Calculations on orthorhombic GaIrV2O8 [Pnnm] with r2SCAN+U yield a ΔHf of -1.98 eV/atom. With r2SCAN, we obtain for monoclinic Mn11RhSe12 [C2/m] a ΔHf of -0.85 eV/atom. With HSEsol, we obtain for tetragonal CdZn15Ge15Sb32Po [P-4] a ΔHf of -0.02 eV/atom. With r2SCAN, we obtain for triclinic Sc2HfO5 [P-1] a ΔHf of -3.83 eV/atom. Calculations on rhombohedral YGaS2 [R-3m] with r2SCAN yield a ΔHf of -1.52 eV/atom. Calculations on monoclinic LuIr4B4 [P2/c] with r2SCAN yield a ΔHf of -0.58 eV/atom. With r2SCAN+rVV10, we obtain for orthorhombic LiNb2S4 [Pnnm] a ΔHf of -1.43 eV/atom. Calculations on BaY2MgAl2Hf2O12 [I-42d] with HSEsol yield a ΔHf of -3.45 eV/atom. With HSE06, we obtain for tetragonal Ba2Sr2O(O2)3 [P4/mmm] a ΔHf of -2.01 eV/atom. Calculations on Nb16Sn5C12 [P63/mmc] with r2SCAN+rVV10 yield a ΔHf of -0.58 eV/atom. With r2SCAN, we obtain for hexagonal Ta4GeC2Sb2 [P6_3/mmc] a ΔHf of -0.42 eV/atom. With r2SCAN, we obtain for hexagonal AgCu3O4 [P-6m2] a ΔHf of -0.58 eV/atom. Calculations on Ga3O4F [Pnnm] with r2SCAN yield a ΔHf of -2.18 eV/atom. Calculations on CuAl3As2Se2 [P-4m2] with r2SCAN yield a ΔHf of -0.68 eV/atom. Calculations on rhombohedral Hf5BN3 [R3m] with r2SCAN yield a ΔHf of -1.40 eV/atom. Calculations on monoclinic Sr3Y8PdF32 [Cm] with r2SCAN yield a ΔHf of -4.18 eV/atom. With r2SCAN, we obtain for monoclinic Li4CaGd2Al2N6 [C2/m] a ΔHf of -1.22 eV/atom. Calculations on monoclinic CaGa4O7 [P2_1/m] with r2SCAN yield a ΔHf of -2.25 eV/atom. With HSEsol, we obtain for monoclinic Ga5IrSi3O15 [P2_1/m] a ΔHf of -2.22 eV/atom. With r2SCAN, we obtain for orthorhombic MgAu2HfO4 [Pbcn] a ΔHf of -2.15 eV/atom. Calculations on orthorhombic SrIrO4 [Pnma] with r2SCAN yield a ΔHf of -1.58 eV/atom. With r2SCAN, we obtain for trigonal RbAgMgCdSe4 [P3m1] (no spin) a ΔHf of -0.70 eV/atom. Calculations on triclinic Mg13Cd7Zn14SnSe35 [P1] with HSE06 yield a ΔHf of -1.01 eV/atom. Calculations on triclinic ZnVO3 [P-1] with HSE06 yield a ΔHf of -2.17 eV/atom. With r2SCAN, we obtain for cubic Ag2ZnCl4 [Fd-3m] a ΔHf of -0.94 eV/atom. Calculations on NaCuO2 [C2/m] with HSE06 yield a ΔHf of -0.92 eV/atom. Calculations on rhombohedral CsTi2(PO4)3 [R-3c] with HSE06 yield a ΔHf of -2.68 eV/atom. With r2SCAN+rVV10, we obtain for triclinic Li29MgZnO(CN2)15(NH2) [P1] a ΔHf of -0.77 eV/atom. With r2SCAN, we obtain for Ni4Pt4Cu3In4Sn4 [Amm2] a ΔHf of -0.30 eV/atom. With r2SCAN+rVV10, we obtain for rhombohedral Ba3As2Se6 [R3c] a ΔHf of -1.41 eV/atom. Calculations on LiPt4Sn7 [P-43m] with r2SCAN yield a ΔHf of -0.51 eV/atom. With r2SCAN, we obtain for orthorhombic Lu2Hf3Si4 [Pnma] a ΔHf of -0.85 eV/atom.